First-principles data

At the DFT-PBEsol level, CaPbNb2O6 (P4/mmm) (remark: doubtful) shows a d<sub>min</sub>(Pb–any atom) of 2.832 Å. According to DFT-r2SCAN, Pb<sub>2</sub>HfTiO<sub>6</sub> (R3m) (remark: doubtful) has a d<sub>min</sub>(Pb–any atom) of 2.478 Å. At the DFT-PBEsol level, PbTiO<sub>3</sub> (R3m) (remark: doubtful) shows a d<sub>min</sub>(Pb–any atom) of 2.520 Å.